| crystal | case | method | remark | result |
|---|---|---|---|---|
| amorphous Si<sub>3</sub>N<sub>4</sub> surface with 4.3 NH<sub>2</sub> nm⁻² and 4.3 NH nm⁻² | reaction MoO2Br2 → MoO2Br2* (in which the surface's Si-N bond parts), 1.16 nm² surface unit cell | optB88-vdW//r²SCAN+rVV10 | r2SCAN+rVV10 missed its lab check on barriers; its edge-sharing tetrahedra may be unusually reactive; one patch of a glass that a learned potential made; the slab has a lower form | E<sub>TS</sub> − E<sub>IS</sub>, with the adsorbed state as initial state (IS) 1.24 eV; ΔE‡ relative to the separated reactants -0.28 eV |
| hcp Ru(0001) / 7.1 C atoms per nm² / fcc Rh(111) junction | listed bottom to top, strain ≤ 0.3%, close-packed rows parallel | r2SCAN meta-GGA | an idealized interface; a lower structure may exist | average QTAIM (Bader) charge of the interlayer C atoms -0.70 e; shortest C–Ru interatomic distance 1.96 Å; shortest C–Rh interatomic distance 1.96 Å |